Computed values

r2SCAN+rVV10 gives Fr2ReBr6 in Fm-3m an energy offset ΔE to the next same-spin valence band of 0.09 eV.